Formula & Symmetry & System & Method & Remark & Specific surface energy [J/m^2] & experiment \\
\hline
Al & Fm-3m & (001) surface, 10.0 Å film & LDA & - & 1.1 & Al (Fm-3m): mean surface energy = 0.98 J/m² (crystal-vapor) \\
trigonal ClI$_{2}$Na$_{3}$(11$\bar{2}$0) surface & #164 & thickness t = 8.8 Å & BLYP & doubtful: it includes the strain energy of another functional's geometry & 0.1 & - \\
tetragonal Co$_{2}$FeNi$_{2}$(110) surface & #139 & thickness t = 3.5 Å & MEAM (force field) & - & 2.1 & - \\
sphalerite-type CdSe(110) surface & - & thickness t = 8.6 Å & LDA & - & 0.5 & - \\
orthorhombic FeMnNi$_{2}$(110) surface & #47 & thickness t = 8.3 Å & MACE-MPA-0 (machine-learned potential) & - & 2.0 & - \\
Ni2GeSi & P21 & (001) surface, 14.1 Å film & PET-OMat-S (machine-learned potential) & - & 0.7 & - \\
beta-MoB & Cmcm & (001) surface, 4.6 Å film & PBE & doubtful: it includes the strain energy of another functional's geometry & 3.4 & - \\
rhombohedral BaCu$_{2}$Ga(11$\bar{2}$0) surface & #166 & thickness t = 6.5 Å & r2SCAN+D3(BJ) & doubtful: it includes the strain energy of another functional's geometry & 1.0 & - \\
cubic AsF$_{6}$Na(001) surface & #225 & thickness t = 4.0 Å & PET-MAD-S 1.6 (machine-learned potential) & - & 0.2 & - \\
B1 ClLi(001) surface & - & thickness t = 15.4 Å & PW91 & doubtful: it includes the strain energy of another functional's geometry & 0.1 & - \\
orthorhombic AuKS(100) surface & #63 & thickness t = 12.5 Å & PET-OMAD-S (machine-learned potential) & - & 0.2 & - \\
rocksalt NY(110) surface & #225 & thickness t = 10.4 Å & PBE & - & 2.1 & - \\
rhombohedral ordered Cd$_{0.5}$Zn$_{0.5}$S$_{0.5}$Se$_{0.5}$(11$\bar{2}$0) surface & #160 & thickness t = 10.0 Å & MACE-MPA-0 (machine-learned potential) & - & 0.2 & - \\
wurtzite AlSb(10$\bar{1}$0) surface & #186 & thickness t = 15.1 Å & PBE+D2 & doubtful: it includes the strain energy of another functional's geometry & 0.6 & - \\
orthorhombic Mg$_{2}$O$_{3}$Zn(010) surface & #71 & thickness t = 6.3 Å & rigid-ion Morse (force field) & - & 1.1 & - \\
monoclinic ordered YSc$_{0.5}$In$_{0.5}$N$_{2}$(010) surface & #8 & thickness t = 8.4 Å & PBE & - & 2.0 & - \\